DFT results

Compound, Case, Functional, Remark, Largest depth attained by He along the inward normal from the uppermost host atom (negative above it) [angstrom], Minimum projectile–W separation during the impact [angstrom]
clean W(100), "one impact of a neutral 25 eV He atom, incident along the normal, on a line that passes 1.81 Å from W at the top and 1.89 Å from W at the top, slab at 0 K", r2SCAN molecular dynamics, "one trajectory, not a mean", 4.27, 1.02